DFT results

otherwise clean Si(001)-2×1, reaction SiH2Cl* → SiH2* + Cl* (decomposition of an adsorbed fragment; the group's Cl moves to a surface Si atom that is three or more bonds from its site, and its Si atom bonds to a surface Si atom that is two bonds from its site) at the two atoms of one dimer (Ge-SiH2Cl and Ge-Cl), 2.36 nm² cell | r2SCAN+rVV10 | ΔE_ZPE of activation -0.02 eV
a-InGaZnO4 at a low density of 4.75 g/cm³, O atom (of a hydroxyl; neighbours Zn at 2.02 Å (which has 4 O), Zn at 2.16 Å (5 O), In at 2.31 Å (3 O); H at 0.966 Å; 0.97 Å from the defect) at interstitial H (charge -1; as a hydroxyl; nearest metals Zn at 2.6 Å, Zn at 2.6 Å, In at 2.7 Å, Ga at 2.8 Å and Ga at 3.1 Å) | r2SCAN (remark: not checked against measurements; a learned potential made the glass; metals trap two of the electrons, and in HSE06 such forms are almost never as stable as charge +1; without the cell's charged background, about 0.2 eV higher per unit of positive charge; with the core hole its sign may differ) | initial-state O 1s binding energy relative to the average for oxygen in the defect-free film 0.61 eV | change in the atom's initial-state O 1s binding energy on introducing the defect 0.62 eV
IrH(PF3)3/IrAl(110) with mixed Al/Ir termination | rev-vdW-DF2 | d_min(Ir–Al), adsorbate Ir to surface Al 2.58 Å | shortest Ir-Ir bond length at the adsorbate/surface interface 2.91 Å | d_min(P–Ir), adsorbate P to surface Ir 2.47 Å | d_min(H–Ir), adsorbate H to surface Ir 1.74 Å | max. Ir-P bond length (adsorbate) 2.31 Å | max. F-P bond length (adsorbate) 1.64 Å
amorphous In-Ga-Zn oxide (In:Ga:Zn = 1:1:4), O atom (bonded to 1 In, 1 Ga and 1 Zn; 2.80 Å from the defect) at an O vacancy holding one H (charge -1; as H on metal; the missing O was bonded to 2 Ga and 1 Zn; nearest metals Ga at 1.8 Å, Zn at 1.9 Å, Ga at 2.7 Å, Ga at 3.1 Å and Ga at 3.4 Å) | LAK on r2SCAN geometries (remark: such values missed their lab check; a learned potential made the glass; it may ionize in a larger cell; metals trap two of the electrons, and in HSE06 such forms are almost never as stable as charge +1) | ¹⁷O quadrupole coupling C_Q (eQV_zz/h) 4.99 MHz